Crystal & Symmetry & System & Theory & Remark & Result \\
\hline
AlSc2In & Cmcm & - & PET-OMAD-S (machine-learned potential) & doubtful: it relaxed to a cell whose proportions differ from the given one's by over 8% & average volume per atom 20.2 Å³/atom \\
SrAuH$_{3}$ & R3m & - & GGA-PBEsol & doubtful: two programs disagree under PBEsol & elastic stiffness constant C$_{44}$ -24.02 GPa \\
Hf$_{4}$Cr & I4/m & under 6 GPa pressure & r²SCAN & - & length of lattice vector a 7.648 angstrom; cell parameter along the c axis 3.257 angstrom; calculated density 13.36 g/cm³; average nearest-neighbour interatomic distance 2.706 angstrom; average distance from the Cr site to its 8 nearest neighbors 2.706 angstrom \\
YInCu & I4mm & - & HSE & - & density of states N(E) averaged over approximately E$_{F}$ ± 0.2 eV 0.398 states/eV per atom; avg. Fermi velocity v$_{F}$ 6.983 10⁵ m/s \\
Sr$_{4}$O$_{3}$ & P$\bar{4}$3m & - & PET-OMat-S+D3(BJ) (machine-learned potential) & - & average volume per atom 26.1 Å³/atom \\
Sr$_{2}$CaMoO$_{6}$ & C2/m & - & GGA-PBEsol & - & B$_{0}$ 123 GPa \\
ordered Zr$_{1.5}$Ti$_{0.5}$N & Amm2 & - & r²SCAN & - & density of states N(E) averaged over approximately E$_{F}$ ± 0.4 eV 0.485 states/eV per atom; highest Γ-point phonon frequency of the simulation cell 551.5 cm-1; mixing energy relative to Zr$_{2}$N and Ti$_{2}$N in the Pnnm structure 36.92 meV per atom \\
CsAgS & P-6m2 & on the lattice of RbAgS & r²SCAN & - & average nearest-neighbour interatomic distance 2.857 angstrom; average distance from the Cs site to its 12 nearest neighbors 3.522 angstrom \\
YZr$_{2}$N$_{3}$ & I4/mmm & +1% biaxial strain parallel to (001), zero out-of-plane strain & WC & - & density of states N(E) averaged over approximately E$_{F}$ ± 0.2 eV 0.274 states/eV per atom; E(ε) − E(0) 4.465 meV per atom; mean biaxial stress (tension positive) 5.327 GPa \\
CaLa2SiN & P4/mmm & - & GGA-PBEsol & - & E$_{f}$ -0.87 eV per atom \\
Pb$_{2}$ScNbO$_{6}$ & R$\bar{3}$ & - & GGA-PBEsol & without LO-TO splitting & highest-frequency Γ mode without LO–TO splitting 785 cm-1 \\
Y$_{2}$Sc$_{3}$In$_{2}$N$_{7}$ & R3m & - & PET-OMat-S (machine-learned potential) & without LO-TO splitting & highest-frequency Γ mode without LO–TO splitting 594 cm-1 \\